Calculated properties

An In atom (bonded to 6 O; 3.92 Å from the defect) at an O vacancy holding one H (charge +1; as H on metal; the missing O was bonded to 1 In and 2 Ga; nearest metals Ga at 1.8 Å, Ga at 2.2 Å, In at 2.3 Å, In at 3.2 Å and Ga at 3.2 Å) in indium gallium oxide (amorphous, 3 In per 1 Ga) was studied in HSE06 on r2SCAN geometries (remark: such values missed their lab check, which had only other elements; a learned potential made the glass; the sign means little, as η is near 1), where its ¹¹⁵In NMR quadrupolar coupling parameter C_Q equals -188 MHz.

Within r2SCAN, an In atom (bonded to 6 O at 2.12 to 2.37 Å) in amorphous In-Ga-Zn oxide (In:Ga:Zn = 2:1:2) (defect-free, quenched sample 4) (remark: such values missed their lab check, which had only other elements; a learned potential made the glass) is found to have a ¹¹⁵In NMR quadrupolar coupling parameter C_Q of 252 MHz and an EFG asymmetry parameter η of 0.75.